Computed values

compound & symmetry & method & result \\
\hline
C8H6N4OS & P-1 & r2SCAN+rVV10 & mean Bader basin volume V_Bader of C 9.5 Å³; mean Bader basin volume V_Bader of H 5.7 Å³; mean Bader basin volume V_Bader of O 16.5 Å³; mean Bader basin volume V_Bader of N 16.6 Å³; mean Bader basin volume V_Bader of S 15.1 Å³ \\
Cs2Cu2Te3 & P-1 & r2SCAN+rVV10 shifted to the HSE06 gap & principal refractive index at 589 nm (53° from b) 2.58; refractive index at 589 nm at 51° to the c axis 2.79; principal refractive index at 589 nm (37° from b) 4.20 \\
Cu4 Sc5 Zr1 & P4/mmm & r²SCAN & distance between the nearest scandium and copper atoms 2.79 Å; shortest Zr–Zr distance 3.23 Å \\
Mg2AuGe & P4/mmm & r²SCAN & reflectance dip wavelength 420 nm; reflectance R(λ_dip) 50 % \\